Computed values

orthorhombic BaPbTi2O6 (Pmm2), +2% uniaxial strain along [001], other dimensions held / GGA-PBEsol (remark: doubtful) / mh* (harmonic average over directions): 0.903 mₑ
triclinic RbCdGeAs2 (P-1) / DFT-LDA (remark: doubtful) / mh* (harmonic average over directions): 0.795 mₑ
hexagonal GeSe (P6_3mc), at 2 GPa / GGA-PBE / mh* (harmonic average over directions): 0.282 mₑ
cubic Sc2O3 (Ia-3), on the lattice of Y2O3 / GGA-PBEsol (remark: doubtful) / mh* (harmonic average over directions): 1.290 mₑ
tetragonal BaPbHf2O6 (P4/mmm), -2% biaxial strain in the (001) plane / DFT-LDA (remark: doubtful) / mh* (harmonic average over directions): 1.466 mₑ
orthorhombic NbPO5, +2% uniaxial strain along [100] / GGA-PBEsol (remark: doubtful) / mh* (harmonic average over directions): 1.866 mₑ
hedenbergite (CaFeSi2O6), -2% biaxial strain in the (100) plane / GGA-PBEsol (remark: doubtful: the gap is so narrow that the bands may be inverted) / mh* (harmonic average over directions): 2.648 mₑ
3R-MoSSe (R3m) / GFN1-xTB (tight binding) (remark: doubtful: it relaxed to a cell whose proportions differ from the given one's by over 8%) / mh* (harmonic average over directions): 1.193 mₑ
tetragonal Ba2ZrPbO6 (I4/m), +0.8% biaxial strain in the (001) plane / GGA-PBEsol (remark: doubtful) / mh* (harmonic average over directions): 2.502 mₑ
orthorhombic BePbF4 (Pnma), at 2 GPa / r²SCAN (remark: doubtful) / mh* (harmonic average over directions): 4.211 mₑ
W2Mo2Se7Te (P3m1) / GGA-PBE / mh* (harmonic average over directions): 1.472 mₑ
beta-Si3N4 (P6_3/m), +2.25% biaxial strain in the (11-20) plane / GFN1-xTB (tight binding) / mh* (harmonic average over directions): 1.697 mₑ / ΔE vs. the undeformed cell: 12.03 meV atom⁻¹ / average in-plane normal stress (+ tensile, − compressive): 7.413 GPa
tetragonal SrGeCl4 (P4/nmm) / rev-vdW-DF2 / mh* (harmonic average over directions): 1.415 mₑ
rhombohedral PbMgI4 (R-3m) / rev-vdW-DF2 / mh* (harmonic average over directions): 0.937 mₑ
rhombohedral ordered ZnSe0.4Te0.6 (R3m) / GGA-PBE / mh* (harmonic average over directions): 0.195 mₑ
RbZnCO3F (P-6m2) / r²SCAN (remark: doubtful) / mh* (harmonic average over directions): 2.405 mₑ